Calculated properties

CdAl4O7 in C2/c, at T = 300 K
functional: r²SCAN
median mean free path of heat carriers: 49 nm
median phonon group velocity (heat-carrying modes): 3.2 km/s
median phonon lifetime (heat-carrying modes): 14 ps

YAu2(SO4)4 in C2/m, at 300 K
functional: r²SCAN
median mean free path of heat carriers: 13 nm
median phonon group velocity (heat-carrying modes): 2.3 km/s
median phonon lifetime (heat-carrying modes): 5.6 ps

CsHoCdTe3 in Cmcm, at T = 300 K
functional: r2SCAN+rVV10
median mean free path of heat carriers: 16 nm
median phonon group velocity (heat-carrying modes): 1.3 km/s
median phonon lifetime (heat-carrying modes): 12 ps

KSi in P-43n, at 300 K
functional: r²SCAN
median mean free path of heat carriers: 21 nm
median phonon group velocity (heat-carrying modes): 2.1 km/s
median phonon lifetime (heat-carrying modes): 8.6 ps

CoSn2O5 in Cmcm, at T = 600 K
functional: r2SCAN+U
median mean free path of heat carriers: 22 nm
median phonon group velocity (heat-carrying modes): 3.0 km/s
median phonon lifetime (heat-carrying modes): 5.7 ps

LaCoSeO6 in P312, at T = 600 K
functional: r2SCAN+U
median mean free path of heat carriers: 8.4 nm
median phonon group velocity (heat-carrying modes): 3.0 km/s
median phonon lifetime (heat-carrying modes): 3.5 ps

spinel CdCr2S4, at T = 300 K
functional: r²SCAN
median mean free path of heat carriers: 120 nm
median phonon group velocity (heat-carrying modes): 2.7 km/s
median phonon lifetime (heat-carrying modes): 41 ps

HoIrGe2 in Immm, at T = 300 K
functional: r²SCAN
median mean free path of heat carriers: 57 nm
median phonon group velocity (heat-carrying modes): 2.0 km/s
median phonon lifetime (heat-carrying modes): 25 ps